Formula & Symmetry & Case & Method & Remark & Surface energy σ [J m-2] \\
\hline
CaGeO3 perovskite & Pnma & (001) surface & DFT-r2SCAN & - & 1.33 \\
Sn2AlZr5 & #140 & (411) slab & DFT-PBEsol & - & 1.81 \\
TaTi2La2RbO10 & #99 & (001) slab & DFT-r2SCAN & may be polar & 1.26 \\
In3AsP2 & #9 & (13-3) slab & r²SCAN+rVV10 & - & 0.79 \\
ReCr8 & #139 & (310) slab & DFT-r2SCAN & - & 2.81 \\
ZrSr4N4 & #2 & (110) slab & DFT-r2SCAN & - & 0.93 \\
Ag3LiO4 & #65 & (110) slab & DFT-r2SCAN & - & 0.71 \\
D024 Pd3Ti & #194 & (10-10) slab & DFT-r2SCAN & - & 1.93 \\